Relaxed structures from a DFT study of Se on Si's site at the 30° Shockley partial in Si (Fd-3m)

They can include metastable forms and reference structures, such as a clean host or a free molecule. Learned potentials proposed many of the starting structures, and made any amorphous part.

The defect in the dipole's cell (SeSi575, charge +1, net moment 1 μB), relaxed in r2SCAN:
576
Lattice="20.5541 -18.8822 0.9265 19.5229 18.8822 -0.7957 0 0 15.3992" pbc="T T T"
Si 11.993 9.029 -0.318
Si 27.57 9.818 -0.258
Si 16.499 5.888 -0.15
Si 25.382 6.671 -0.17
Si 25.363 9.02 -0.181
Si 14.234 9.808 -0.204
Si 14.261 12.176 -0.185
Si 16.549 3.532 -0.083
Si 23.226 3.53 -0.065
Si 23.173 5.882 -0.12
Si 18.724 6.667 -0.121
Si 18.707 9.023 -0.138
Si 20.93 9.806 -0.133
Si 20.94 12.163 -0.106
Si 23.159 12.949 -0.132
Si 16.503 12.951 -0.117
Si 23.195 15.305 -0.067
Si 21.019 2.74 -0.041
Si 16.562 15.311 -0.044
Si 18.804 16.106 -0.019
Si 12.379 -0.412 0.141
Si 18.918 -0.398 0.088
Si 14.549 0.389 0.07
Si 21.124 0.387 0.073
Si 12.423 -2.779 0.266
Si 25.755 -2.743 0.253
Si 28.093 -6.657 0.401
Si 10.289 -6.036 0.435
Si 10.284 -3.727 0.435
Si 30.335 -3.445 0.43
Si 30.332 -5.84 0.503
Si 8.05 -6.73 0.559
Si 5.878 -2.771 0.67
Si 32.617 -2.745 0.805
Si 5.954 -0.391 0.846
Si 3.789 0.41 0.937
Si 39.544 -0.408 1.073
Si 37.348 0.398 1.127
Se 30.869 0.604 1.093
Si 33.016 -0.412 1.177
Si 4.066 2.764 1.16
Si 6.334 3.53 1.241
Si 6.378 5.894 1.318
Si 33.158 3.601 1.4
Si 33.131 5.949 1.465
Si 8.627 6.647 1.518
Si 30.927 2.952 1.569
Si 28.705 6.704 1.624
Si 28.693 9.047 1.642
Si 10.875 9.84 1.58
Si 9.186 -0.624 1.716
Si 10.95 2.694 1.68
Si 13.136 5.88 1.681
Si 26.506 5.896 1.745
Si 15.358 9.03 1.736
Si 13.173 3.516 1.762
Si 26.549 3.542 1.797
Si 19.842 5.88 1.812
Si 15.367 6.668 1.759
Si 22.058 6.664 1.803
Si 22.038 9.017 1.788
Si 17.59 9.808 1.783
Si 24.253 9.799 1.752
Si 24.255 12.148 1.775
Si 17.609 12.167 1.81
Si 19.838 12.952 1.827
Si 28.835 -0.396 1.948
Si 17.679 2.743 1.865
Si 24.351 2.743 1.861
Si 19.896 3.526 1.871
Si 19.889 15.309 1.898
Si 22.115 16.106 1.881
Si 15.596 -0.401 2.043
Si 22.278 -0.402 1.994
Si 11.245 0.368 2.037
Si 17.801 0.391 2.006
Si 24.487 0.392 1.964
Si 17.966 -16.115 2.091
Si 20.193 -15.318 2.075
Si 20.242 -12.96 2.148
Si 20.178 -3.536 2.115
Si 15.725 -2.754 2.129
Si 22.396 -2.754 2.122
Si 15.826 -12.162 2.195
Si 22.473 -12.175 2.166
Si 15.821 -9.811 2.225
Si 22.491 -9.814 2.196
Si 18.038 -9.028 2.19
Si 24.726 -9.033 2.244
Si 18.015 -6.674 2.179
Si 24.717 -6.667 2.222
Si 13.571 -5.907 2.242
Si 20.233 -5.891 2.17
Si 13.527 -3.553 2.192
Si 26.912 -3.505 2.219
Si 11.389 -9.065 2.347
Si 26.955 -5.878 2.299
Si 9.17 -2.884 2.326
Si 29.17 -2.714 2.31
Si 29.201 -9.852 2.403
Si 11.376 -6.727 2.37
Si 31.449 -6.659 2.467
Si 6.943 -5.956 2.499
Si 6.962 -3.617 2.544
Si 33.698 -5.91 2.657
Si 33.747 -3.544 2.738
Si 7.256 0.366 2.695
Si 36.01 -2.774 2.814
Si 2.722 -0.408 2.855
Si 0.533 0.399 2.906
Si 36.226 -0.412 3.034
Si 34.048 0.43 3.134
Si 7.478 2.706 3.15
Si 34.188 2.792 3.315
Si 32.035 6.705 3.419
Si 9.748 3.433 3.536
Si 9.753 5.825 3.477
Si 29.821 5.942 3.528
Si 11.993 9.03 3.533
Si 29.825 3.594 3.564
Si 11.988 6.649 3.578
Si 14.231 9.814 3.648
Si 27.581 9.813 3.584
Si 14.318 2.736 3.729
Si 27.65 2.769 3.732
Si 16.494 5.883 3.7
Si 23.181 5.883 3.725
Si 18.72 6.665 3.728
Si 25.391 6.673 3.676
Si 18.707 9.022 3.71
Si 25.369 9.024 3.665
Si 20.931 9.807 3.715
Si 14.253 12.184 3.673
Si 20.947 12.164 3.741
Si 16.496 12.954 3.736
Si 23.169 12.95 3.715
Si 21.026 2.741 3.804
Si 16.543 3.526 3.768
Si 23.234 3.529 3.781
Si 16.549 15.313 3.814
Si 23.217 15.308 3.777
Si 18.789 16.106 3.834
Si 18.953 -0.398 3.922
Si 25.601 -0.401 3.908
Si 14.439 0.386 3.949
Si 21.156 0.388 3.905
Si 27.81 0.422 3.902
Si 21.279 -16.115 3.992
Si 16.885 -15.311 4.041
Si 23.52 -15.321 4.018
Si 19.055 -2.751 4.029
Si 12.226 -0.429 4.046
Si 16.916 -12.954 4.108
Si 23.577 -12.962 4.093
Si 19.138 -12.171 4.081
Si 19.146 -9.814 4.112
Si 21.371 -9.032 4.117
Si 21.353 -6.675 4.103
Si 16.902 -5.894 4.104
Si 23.581 -5.896 4.132
Si 16.848 -3.542 4.052
Si 23.53 -3.538 4.067
Si 12.416 -2.775 4.122
Si 25.756 -2.749 4.113
Si 25.819 -12.188 4.16
Si 12.508 -9.841 4.239
Si 25.843 -9.82 4.183
Si 14.713 -9.035 4.161
Si 14.692 -6.684 4.154
Si 28.083 -9.041 4.299
Si 28.09 -6.661 4.256
Si 10.246 -5.915 4.291
Si 10.226 -3.554 4.298
Si 30.343 -3.457 4.316
Si 8.047 -6.723 4.406
Si 30.327 -5.847 4.358
Si 5.92 -2.792 4.511
Si 6.133 -0.43 4.633
Si 32.62 -2.75 4.662
Si 3.926 0.392 4.741
Si 39.485 -0.407 4.939
Si 32.906 -0.414 5.004
Si 37.289 0.397 5.002
Si 4.085 2.755 4.999
Si 6.348 3.52 5.075
Si 6.386 5.888 5.159
Si 33.135 3.628 5.275
Si 33.141 5.962 5.33
Si 8.631 6.646 5.363
Si 10.875 9.84 5.431
Si 10.923 2.68 5.544
Si 30.937 2.889 5.482
Si 13.127 5.869 5.533
Si 28.708 6.694 5.484
Si 28.695 9.039 5.487
Si 30.953 0.603 5.632
Si 13.159 3.501 5.616
Si 26.503 5.898 5.596
Si 15.361 6.661 5.608
Si 22.061 6.663 5.648
Si 15.356 9.024 5.583
Si 22.038 9.016 5.635
Si 17.589 9.804 5.63
Si 24.253 9.797 5.599
Si 24.251 12.145 5.627
Si 17.684 2.744 5.71
Si 24.346 2.743 5.713
Si 19.9 3.527 5.717
Si 26.541 3.548 5.659
Si 19.844 5.881 5.658
Si 17.612 12.164 5.655
Si 19.842 12.951 5.672
Si 19.896 15.309 5.738
Si 22.124 16.107 5.72
Si 15.63 -0.402 5.847
Si 22.264 -0.403 5.846
Si 17.826 0.392 5.826
Si 24.469 0.39 5.823
Si 20.182 -15.319 5.93
Si 28.902 -0.398 5.86
Si 17.953 -16.117 5.95
Si 20.234 -12.962 6
Si 22.465 -12.176 6.018
Si 22.484 -9.817 6.046
Si 18.041 -9.024 6.042
Si 18.015 -6.672 6.032
Si 20.233 -5.891 6.022
Si 13.534 -3.558 6.039
Si 20.176 -3.536 5.965
Si 15.731 -2.756 5.969
Si 22.394 -2.755 5.973
Si 11.091 0.348 5.986
Si 15.83 -12.151 6.051
Si 15.825 -9.804 6.079
Si 24.718 -9.04 6.096
Si 24.708 -6.678 6.074
Si 13.576 -5.911 6.083
Si 26.904 -3.531 6.077
Si 11.39 -9.072 6.169
Si 11.38 -6.734 6.168
Si 26.941 -5.894 6.154
Si 29.137 -2.729 6.173
Si 29.201 -9.853 6.252
Si 31.447 -6.659 6.323
Si 9.145 -2.874 6.303
Si 6.937 -5.959 6.352
Si 6.945 -3.622 6.422
Si 33.692 -5.898 6.518
Si 33.734 -3.53 6.604
Si 2.773 -0.405 6.648
Si 7.095 0.395 6.646
Si 35.998 -2.765 6.673
Si 0.577 0.398 6.709
Si 36.169 -0.403 6.921
Si 9.144 -0.622 6.959
Si 33.955 0.408 7.005
Si 7.45 2.724 7.019
Si 34.167 2.773 7.167
Si 9.746 5.83 7.331
Si 32.024 6.727 7.276
Si 9.734 3.442 7.392
Si 29.818 3.615 7.429
Si 29.811 5.955 7.409
Si 11.985 6.648 7.429
Si 11.994 9.028 7.382
Si 27.572 9.813 7.423
Si 16.5 5.888 7.548
Si 25.384 6.671 7.526
Si 25.364 9.019 7.514
Si 14.234 9.808 7.495
Si 14.262 12.175 7.515
Si 14.331 2.736 7.574
Si 27.648 2.77 7.583
Si 16.55 3.532 7.615
Si 23.226 3.529 7.631
Si 23.174 5.881 7.574
Si 18.725 6.666 7.576
Si 18.708 9.023 7.559
Si 20.931 9.806 7.564
Si 20.941 12.162 7.59
Si 23.16 12.948 7.565
Si 16.504 12.95 7.581
Si 23.196 15.304 7.629
Si 27.755 0.417 7.729
Si 21.019 2.74 7.654
Si 16.564 15.309 7.652
Si 18.806 16.105 7.678
Si 21.289 -16.117 7.833
Si 12.379 -0.412 7.84
Si 18.921 -0.398 7.777
Si 25.572 -0.402 7.77
Si 14.551 0.388 7.768
Si 21.129 0.386 7.756
Si 16.866 -15.32 7.897
Si 23.53 -15.325 7.857
Si 23.581 -12.965 7.936
Si 19.133 -12.175 7.934
Si 16.841 -3.536 7.904
Si 23.524 -3.542 7.919
Si 19.05 -2.751 7.879
Si 16.911 -12.962 7.962
Si 25.824 -12.196 8.004
Si 19.145 -9.818 7.963
Si 25.844 -9.827 8.031
Si 14.709 -9.029 8.014
Si 21.369 -9.035 7.968
Si 14.684 -6.68 8.007
Si 21.351 -6.678 7.953
Si 16.895 -5.89 7.956
Si 23.576 -5.899 7.983
Si 12.423 -2.78 7.964
Si 25.746 -2.752 7.964
Si 12.495 -9.811 8.094
Si 28.086 -6.666 8.108
Si 10.29 -6.037 8.131
Si 10.285 -3.728 8.133
Si 28.082 -9.046 8.15
Si 8.051 -6.734 8.246
Si 30.322 -5.847 8.212
Si 30.329 -3.46 8.166
Si 5.879 -2.772 8.366
Si 32.595 -2.713 8.523
Si 5.954 -0.391 8.54
Si 3.791 0.41 8.63
Si 39.557 -0.41 8.76
Si 37.368 0.397 8.81
Si 32.807 -0.365 8.946
Si 4.067 2.764 8.857
Si 6.335 3.529 8.94
Si 6.378 5.893 9.017
Si 33.115 3.608 9.126
Si 33.135 5.948 9.174
Si 8.627 6.646 9.218
Si 28.684 6.748 9.325
Si 28.682 9.078 9.338
Si 10.877 9.836 9.281
Si 9.185 -0.625 9.415
Si 10.95 2.694 9.379
Si 30.904 2.885 9.356
Si 13.137 5.879 9.38
Si 26.497 5.905 9.446
Si 15.359 9.028 9.433
Si 24.254 9.8 9.448
Si 13.174 3.515 9.462
Si 26.535 3.552 9.505
Si 19.842 5.881 9.51
Si 15.368 6.666 9.458
Si 22.059 6.664 9.499
Si 22.038 9.017 9.485
Si 17.592 9.806 9.481
Si 24.255 12.148 9.472
Si 17.613 12.165 9.506
Si 19.841 12.95 9.525
Si 17.68 2.744 9.563
Si 24.339 2.747 9.563
Si 19.896 3.526 9.569
Si 19.894 15.307 9.594
Si 22.119 16.105 9.579
Si 15.599 -0.399 9.74
Si 22.246 -0.403 9.692
Si 28.82 -0.382 9.68
Si 11.246 0.367 9.736
Si 17.805 0.391 9.701
Si 24.438 0.393 9.668
Si 17.971 -16.118 9.791
Si 20.195 -15.319 9.773
Si 20.242 -12.963 9.847
Si 20.174 -3.538 9.815
Si 15.727 -2.753 9.827
Si 22.389 -2.755 9.823
Si 15.822 -12.156 9.9
Si 22.471 -12.179 9.865
Si 15.822 -9.807 9.927
Si 22.486 -9.82 9.895
Si 18.038 -9.026 9.89
Si 24.719 -9.042 9.944
Si 18.014 -6.674 9.879
Si 24.706 -6.681 9.924
Si 13.572 -5.903 9.941
Si 20.231 -5.892 9.87
Si 13.528 -3.55 9.891
Si 26.896 -3.531 9.926
Si 11.387 -9.058 10.048
Si 26.937 -5.894 10.003
Si 9.171 -2.885 10.025
Si 29.119 -2.71 10.012
Si 30.882 0.621 9.953
Si 29.201 -9.854 10.103
Si 11.376 -6.722 10.069
Si 31.453 -6.665 10.167
Si 6.943 -5.958 10.191
Si 6.962 -3.619 10.24
Si 33.701 -5.906 10.355
Si 33.749 -3.541 10.424
Si 7.254 0.364 10.394
Si 36.017 -2.776 10.509
Si 2.731 -0.409 10.55
Si 0.546 0.399 10.596
Si 36.291 -0.421 10.721
Si 34.124 0.382 10.794
Si 7.478 2.705 10.849
Si 34.203 2.761 10.995
Si 32.028 6.72 11.118
Si 9.748 3.432 11.236
Si 29.789 3.725 11.245
Si 9.753 5.823 11.177
Si 29.787 6.034 11.242
Si 11.995 9.027 11.232
Si 11.989 6.646 11.278
Si 14.233 9.811 11.346
Si 27.572 9.832 11.284
Si 14.319 2.736 11.428
Si 27.652 2.771 11.423
Si 16.496 5.883 11.4
Si 23.175 5.887 11.426
Si 18.722 6.665 11.428
Si 25.383 6.68 11.376
Si 18.708 9.022 11.41
Si 25.365 9.03 11.366
Si 20.932 9.806 11.415
Si 14.259 12.179 11.365
Si 20.948 12.163 11.44
Si 16.502 12.948 11.433
Si 23.17 12.95 11.415
Si 21.02 2.743 11.506
Si 16.544 3.525 11.468
Si 23.226 3.534 11.482
Si 16.56 15.306 11.503
Si 23.217 15.308 11.477
Si 18.798 16.103 11.531
Si 18.944 -0.397 11.625
Si 25.514 -0.401 11.623
Si 14.442 0.387 11.648
Si 21.142 0.39 11.61
Si 27.684 0.403 11.565
Si 21.285 -16.116 11.688
Si 16.886 -15.313 11.736
Si 23.524 -15.321 11.717
Si 19.054 -2.75 11.729
Si 12.228 -0.427 11.746
Si 16.92 -12.957 11.805
Si 23.579 -12.962 11.792
Si 19.139 -12.171 11.78
Si 19.146 -9.815 11.811
Si 21.37 -9.034 11.817
Si 21.349 -6.678 11.803
Si 16.903 -5.892 11.805
Si 23.574 -5.899 11.833
Si 16.847 -3.54 11.753
Si 23.519 -3.544 11.769
Si 12.417 -2.773 11.822
Si 25.738 -2.747 11.811
Si 25.82 -12.188 11.859
Si 12.51 -9.83 11.941
Si 25.844 -9.821 11.882
Si 14.714 -9.027 11.861
Si 14.693 -6.678 11.854
Si 28.084 -9.041 12
Si 28.091 -6.662 11.953
Si 10.245 -5.91 11.991
Si 10.226 -3.551 11.998
Si 30.345 -3.456 11.991
Si 8.042 -6.71 12.106
Si 30.33 -5.844 12.051
Si 5.921 -2.796 12.211
Si 32.631 -2.739 12.344
Si 6.132 -0.432 12.335
Si 3.924 0.39 12.443
Si 30.928 0.618 12.422
Si 39.521 -0.412 12.636
Si 32.985 -0.407 12.688
Si 37.34 0.398 12.682
Si 4.085 2.755 12.699
Si 6.348 3.519 12.775
Si 33.137 3.618 12.938
Si 6.386 5.888 12.859
Si 33.144 5.955 13.016
Si 30.937 2.874 13.069
Si 8.632 6.646 13.063
Si 10.877 9.84 13.129
Si 10.923 2.68 13.244
Si 13.128 5.868 13.234
Si 28.681 6.749 13.188
Si 28.682 9.079 13.198
Si 13.159 3.501 13.316
Si 26.537 3.551 13.343
Si 26.495 5.904 13.297
Si 15.362 6.66 13.308
Si 15.357 9.023 13.282
Si 22.037 9.017 13.338
Si 17.591 9.804 13.331
Si 24.252 9.799 13.303
Si 24.25 12.147 13.33
Si 28.98 -0.353 13.41
Si 17.683 2.745 13.412
Si 24.339 2.749 13.415
Si 19.898 3.528 13.42
Si 19.843 5.882 13.361
Si 22.059 6.665 13.351
Si 17.613 12.163 13.356
Si 19.843 12.951 13.373
Si 19.897 15.308 13.44
Si 22.125 16.107 13.421
Si 17.825 0.393 13.532
Si 24.429 0.396 13.535
Si 17.969 -16.116 13.639
Si 20.194 -15.316 13.627
Si 15.63 -0.4 13.55
Si 22.238 -0.403 13.561
Si 20.241 -12.959 13.698
Si 15.83 -12.151 13.743
Si 22.47 -12.172 13.717
Si 22.488 -9.813 13.746
Si 18.041 -9.024 13.741
Si 18.014 -6.672 13.732
Si 20.231 -5.891 13.722
Si 13.534 -3.554 13.74
Si 20.173 -3.537 13.667
Si 15.731 -2.754 13.67
Si 22.389 -2.755 13.675
Si 11.091 0.348 13.686
Si 15.825 -9.803 13.776
Si 24.722 -9.033 13.795
Si 24.715 -6.67 13.772
Si 13.577 -5.906 13.783
Si 26.949 -5.879 13.847
Si 26.915 -3.511 13.766
Si 29.15 -2.686 13.832
Si 11.388 -9.063 13.869
Si 11.38 -6.727 13.87
Si 29.203 -9.853 13.95
Si 31.451 -6.659 14.013
Si 9.145 -2.873 14.005
Si 6.936 -5.958 14.059
Si 6.944 -3.621 14.126
Si 33.699 -5.906 14.211
Si 33.749 -3.539 14.276
Si 7.093 0.394 14.348
Si 36.013 -2.776 14.362
Si 2.774 -0.405 14.356
Si 0.579 0.398 14.421
Si 36.235 -0.416 14.593
Si 34.053 0.413 14.642
Si 9.143 -0.621 14.66
Si 7.45 2.724 14.719
Si 34.191 2.777 14.829
Si 29.825 3.618 15.034
Si 9.746 5.83 15.031
Si 32.03 6.726 14.959
Si 9.733 3.442 15.092
Si 29.815 5.963 15.069
Si 11.985 6.649 15.129
Si 27.807 0.417 15.34
Si 14.33 2.736 15.275
Si 27.658 2.772 15.265
Si 25.601 -0.396 15.441
Si 21.291 -16.115 15.535
Si 16.885 -15.313 15.585
Si 23.532 -15.323 15.559
Si 23.583 -12.963 15.637
Si 19.139 -12.171 15.632
Si 16.841 -3.536 15.605
Si 23.53 -3.537 15.617
Si 19.049 -2.751 15.581
Si 16.917 -12.956 15.653
Si 25.826 -12.192 15.704
Si 19.148 -9.815 15.661
Si 25.847 -9.822 15.729
Si 14.71 -9.029 15.711
Si 21.372 -9.031 15.668
Si 14.684 -6.68 15.706
Si 21.355 -6.674 15.653
Si 16.895 -5.89 15.656
Si 23.582 -5.894 15.681
Si 12.497 -9.811 15.79
Si 28.087 -9.04 15.848
